| Compound | Space group | Case | Method | Remark | Defect formation energy [eV] |
|---|---|---|---|---|---|
| tetragonal Ru1 Ti2 | #123 | neutral Ti vacancy defect (VTi) (13-fold site), 24-atom cell, Ti-rich | PET-OMat-S (machine-learned potential) | - | 2.9 |
| Ga2AlN3 | P-4m2 | neutral Ga vacancy (site 3 of 3), 48-atom cell, from the pure elements | PET-OMat-S+D3(BJ) (machine-learned potential) | - | 7.3 |
| tetragonal Ga1 Ru4 Zr3 | #123 | neutral Ga vacancy defect (VGa), 32-atom cell, from the pure elements | r²SCAN | - | 3.4 |
| tetragonal Ag2 Au1 Sn1 | #123 | neutral Ag vacancy defect (VAg), 32-atom cell, from the pure elements | HSE06 | doubtful: it includes the strain energy of another functional's geometry | 0.4 |
| tetragonal Mo1 Nb1 V2 | #123 | neutral antisite Nb on the Mo sublattice (Nb_Mo), 32-atom cell, from the pure elements | HSE06 | doubtful: it includes the strain energy of another functional's geometry | 0.5 |
| monoclinic Al1 Rb6 Sb3 | #11 | neutral Sb vacancy defect (VSb) (8-fold site), 40-atom cell, from the pure elements | LDA | doubtful: it includes the strain energy of another functional's geometry | 2.5 |
| cubic Co1 Cu1 In1 Sc1 | #216 | neutral In vacancy defect (VIn), 32-atom cell, from the pure elements | MACE-MPA-0 (machine-learned potential) | - | 2.9 |
| tetragonal Nb1 Pd14 Sc1 | #123 | neutral Pd vacancy defect (VPd) (site 4 of 5), 32-atom cell, from the pure elements | r²SCAN | - | 1.5 |
| monoclinic Cd2 Hg3 S1 Te4 | #8 | neutral Hg vacancy defect (VHg) (site 3 of 3), 30-atom cell, from the pure elements | PET-MAD-S 1.6 (machine-learned potential) | - | 1.4 |
| orthorhombic C2 Nb1 Si1 | #31 | neutral Nb vacancy defect (VNb), 32-atom cell, from the pure elements | vdW-DF-C09 | doubtful: it includes the strain energy of another functional's geometry | 3.2 |
| cubic In1 Ni1 Sb1 | #216 | neutral Sb vacancy defect (VSb), 24-atom cell, from the pure elements | optB88-vdW | doubtful: it includes the strain energy of another functional's geometry | 0.9 |
| cubic In1 Yb1 | #221 | neutral Xe interstitial defect (Xe_i), 32-atom cell, from the pure elements | MACE-MPA-0 (machine-learned potential) | - | 0.7 |
| cubic Br6 Cs2 Mo1 | #225 | neutral Cs vacancy defect (VCs), 36-atom cell, from the pure elements | LDA | doubtful: it includes the strain energy of another functional's geometry | 4.7 |
| tetragonal Ca3 Pd4 Sr1 | #123 | neutral Sr vacancy defect (VSr), 32-atom cell, from the pure elements | r²SCAN | - | 2.5 |
| tetragonal Pd1 Rh4 Sb3 Sr2 | #115 | neutral Sb vacancy defect (VSb) (4-fold site), 30-atom cell, from the pure elements | N12 | doubtful: it includes the strain energy of another functional's geometry | 3.2 |
| monoclinic Hf1 K2 Pb1 Se4 | #10 | neutral K vacancy defect (VK) (site 1 of 2), 32-atom cell, from the pure elements | SCAN+rVV10 | doubtful: it includes the strain energy of another functional's geometry | 2.6 |